Calculated properties

- indium gallium oxide (amorphous, 1 In per 2 Ga), In atom (bonded to 6 O; 3.64 Å from the defect) at an O vacancy (charge 0; the missing O was bonded to 2 In and 1 Ga; nearest metals Ga at 1.6 Å, In at 1.9 Å, In at 2.4 Å, Ga at 3.0 Å and Ga at 3.4 Å): HSE06 on r²SCAN geometries (remark: such values missed their lab check, which had only other elements; a learned potential made the glass) ¹¹⁵In nuclear quadrupole coupling constant (C_Q) 146 MHz
- InGaZnO4 in the amorphous state, In atom (bonded to 5 O; 3.72 Å from the defect) at an O vacancy holding one H (charge -1; as H on metal; the missing O was bonded to 1 In and 2 Ga; nearest metals Ga at 1.5 Å, Zn at 1.6 Å, Zn at 2.3 Å, Ga at 2.5 Å and Ga at 3.0 Å): HSE06 on r²SCAN geometries (remark: such values missed their lab check, which had only other elements; a learned potential made the glass; metals trap two of the electrons, and in HSE06 such forms are almost never as stable as charge +1) ¹¹⁵In nuclear quadrupole coupling constant (C_Q) 293 MHz
- amorphous 10:1:1 indium-gallium-zinc oxide, In atom (bonded to 6 O; to 5 O without the defect; 2.56 Å from the defect) at interstitial H (charge -1; as a hydroxyl; nearest metals In at 2.6 Å, Ga at 2.7 Å, In at 2.7 Å, In at 2.7 Å and In at 2.8 Å): HSE06 on r²SCAN geometries (remark: such values missed their lab check, which had only other elements; a learned potential made the glass; it may ionize in a larger cell; metals trap two of the electrons, and in HSE06 such forms are almost never as stable as charge +1) ¹¹⁵In nuclear quadrupole coupling constant (C_Q) -179 MHz
- amorphous 2:1:1 indium-gallium-zinc oxide, In atom (bonded to 5 O; 3.72 Å from the defect) at an O vacancy (charge 0; the missing O was bonded to 2 In and 1 Ga; nearest metals Ga at 1.6 Å, In at 1.9 Å, In at 2.6 Å, Zn at 2.7 Å and Zn at 2.9 Å): HSE06 on r²SCAN geometries (remark: such values missed their lab check, which had only other elements; a learned potential made the glass) ¹¹⁵In nuclear quadrupole coupling constant (C_Q) -279 MHz
- amorphous In-Ga-Zn oxide (In:Ga:Zn = 3:1:2), In atom (bonded to 6 O; 3.84 Å from the defect) at an O vacancy holding one H (charge -1; as H on metal; the missing O was bonded to 2 In and 2 Zn; nearest metals In at 1.3 Å, In at 1.7 Å, In at 2.8 Å, Zn at 3.8 Å and Ga at 3.8 Å): HSE06 on r²SCAN geometries (remark: such values missed their lab check, which had only other elements; a learned potential made the glass; metals trap two of the electrons, and in HSE06 such forms are almost never as stable as charge +1) ¹¹⁵In nuclear quadrupole coupling constant (C_Q) -170 MHz
- amorphous 2:2:1 indium-gallium-zinc oxide, In atom (bonded to 6 O; to 5 O without the defect; 2.73 Å from the defect) at interstitial H (charge -1; as a hydroxyl; nearest metals Zn at 2.5 Å, In at 2.7 Å, Zn at 2.7 Å, In at 3.0 Å and Ga at 3.1 Å): LAK on r²SCAN geometries (remark: such values missed their lab check, which had only other elements; a learned potential made the glass; metals trap two of the electrons, and in HSE06 such forms are almost never as stable as charge +1; the sign means little, as η is near 1) ¹¹⁵In nuclear quadrupole coupling constant (C_Q) 169 MHz
- amorphous In-Ga-Zn oxide (In:Ga:Zn = 4:2:3), In atom (bonded to 5 O at 2.05 to 2.35 Å), defect-free, quenched sample 6: r²SCAN (remark: such values missed their lab check, which had only other elements; a learned potential made the glass) ¹¹⁵In nuclear quadrupole coupling constant (C_Q) -204 MHz, electric field gradient asymmetry parameter 0.67
- amorphous In-Ga-Zn oxide (In:Ga:Zn = 4:1:1), In atom (bonded to 5 O at 2.07 to 2.27 Å), defect-free, quenched sample 1: HSE06 on r²SCAN geometries (remark: such values missed their lab check, which had only other elements; a learned potential made the glass) ¹¹⁵In nuclear quadrupole coupling constant (C_Q) 241 MHz
- indium gallium oxide (amorphous, 1 In per 1 Ga), In atom (bonded to 6 O; 3.18 Å from the defect) at interstitial H (charge -1; as a hydroxyl; nearest metals Ga at 2.5 Å, In at 2.6 Å, In at 2.8 Å, In at 2.9 Å and In at 3.0 Å): HSE06 on r²SCAN geometries (remark: such values missed their lab check, which had only other elements; a learned potential made the glass; metals trap two of the electrons, and in HSE06 such forms are almost never as stable as charge +1; includes a lasting rearrangement of the glass; the sign means little, as η is near 1) ¹¹⁵In nuclear quadrupole coupling constant (C_Q) 217 MHz
- indium gallium oxide (amorphous, 3 In per 1 Ga), In atom (bonded to 6 O; 3.89 Å from the defect) at an O vacancy holding one H (charge -1; as H on metal; the missing O was bonded to 2 In and 2 Ga; nearest metals Ga at 2.0 Å, In at 2.2 Å, In at 2.4 Å, Ga at 2.5 Å and Ga at 3.3 Å): r²SCAN (remark: such values missed their lab check, which had only other elements; a learned potential made the glass; it may ionize in a larger cell; metals trap two of the electrons, and in HSE06 such forms are almost never as stable as charge +1; includes a lasting rearrangement of the glass) ¹¹⁵In nuclear quadrupole coupling constant (C_Q) 132 MHz, electric field gradient asymmetry parameter 0.51
- amorphous In-Ga-Zn oxide (In:Ga:Zn = 1:1:4), In atom (with a share of the trapped electrons; neighbours O at 2.08, 2.12, 2.17 and 2.17 Å; nearest metal Ga at 2.77 Å; 2.55 Å from the defect) at an O vacancy holding one H (charge -1; as H on metal; the missing O was bonded to 1 In and 2 Zn; nearest metals Zn at 1.9 Å, Zn at 1.9 Å, In at 2.5 Å, Zn at 3.0 Å and Ga at 3.1 Å): r²SCAN (remark: such values missed their lab check, which had only other elements; a learned potential made the glass; metals trap two of the electrons, and in HSE06 such forms are almost never as stable as charge +1; includes a lasting rearrangement of the glass) ¹¹⁵In nuclear quadrupole coupling constant (C_Q) 159 MHz, electric field gradient asymmetry parameter 0.13
- In2O3 in the amorphous state, In atom (bonded to 5 O at 2.04 to 2.22 Å) (the lower in coupling of 2 such), pristine, quenched model 1: HSE06 on r²SCAN geometries (remark: such values missed their lab check, which had only other elements; a learned potential made the glass; the sign means little, as η is near 1) ¹¹⁵In nuclear quadrupole coupling constant (C_Q) -230 MHz
- amorphous In-Zn oxide (In:Zn = 1:2), In atom (bonded to 5 O; to 6 O without the defect; 3.19 Å from the defect) at an O vacancy (charge +2; the missing O was bonded to 3 In and 1 Zn; nearest metals In at 2.3 Å, Zn at 2.5 Å, In at 2.7 Å, In at 3.2 Å and In at 3.3 Å): HSE06 on r²SCAN geometries (remark: such values missed their lab check, which had only other elements; a learned potential made the glass) ¹¹⁵In nuclear quadrupole coupling constant (C_Q) 244 MHz
- amorphous 5:1:3 indium-gallium-zinc oxide, In atom (bonded to 5 O; to 6 O without the defect; 2.50 Å from the defect) at an O vacancy holding one H (charge +1; as H on metal; the missing O was bonded to 3 In and 1 Zn; nearest metals Zn at 1.8 Å, In at 2.2 Å, In at 2.3 Å, In at 2.5 Å and In at 3.6 Å): LAK on r²SCAN geometries (remark: such values missed their lab check, which had only other elements; a learned potential made the glass) ¹¹⁵In nuclear quadrupole coupling constant (C_Q) 179 MHz
- amorphous 2:1:3 indium-gallium-zinc oxide, In atom (bonded to 5 O; to 6 O without the defect; 2.44 Å from the defect) at an O vacancy holding one H (charge +1; as H on metal; the missing O was bonded to 2 In and 2 Zn; nearest metals In at 1.9 Å, Zn at 1.9 Å, In at 2.4 Å, Zn at 2.4 Å and Zn at 3.7 Å): r²SCAN (remark: such values missed their lab check, which had only other elements; a learned potential made the glass) ¹¹⁵In nuclear quadrupole coupling constant (C_Q) -136 MHz, electric field gradient asymmetry parameter 0.29
- amorphous 3:2:1 indium-gallium-zinc oxide, In atom (bonded to 5 O; 2.89 Å from the defect) at an O vacancy (charge 0; the missing O was bonded to 3 In and 1 Ga; nearest metals Ga at 1.4 Å, In at 1.8 Å, In at 2.3 Å, In at 2.9 Å and Ga at 3.7 Å): LAK on r²SCAN geometries (remark: such values missed their lab check, which had only other elements; a learned potential made the glass; the structure isn't a minimum in HSE06) ¹¹⁵In nuclear quadrupole coupling constant (C_Q) 127 MHz